Q: What does one-shot HSE06 on r²SCAN+rVV10 orbitals and geometries give for a vacuum-separated HfO2 (010) slab containing 4 cation planes and constructed from the non-centrosymmetric orthorhombic structure (space group Pca2_1) (polar c direction, relaxed lateral lattice parameters, as-cut area basis, both faces bare) (remark: not checked against measurements; the k-mesh can miss a band edge)?
A: The electron affinity (from the bulk band edge, mean of both faces) is 2.47 eV.

Q: What does r²SCAN+rVV10 give for the reaction Zr-O + HF → Zr-F + H-O of one molecule with one Zr-O bond in amorphous Zr2Al2O7 (at one 2.12 Å bond picked for a low transition state, with the attacked Zr bonded to 6 O, and the leaving O to 2 Al and 1 Zr at angles of 108° and 130° to the bond, before the molecule comes) (remark: a learned potential made the glass)?
A: The Bader charge of the attacked Zr is 2.66 e and the Bader charge of the leaving O is -1.56 e.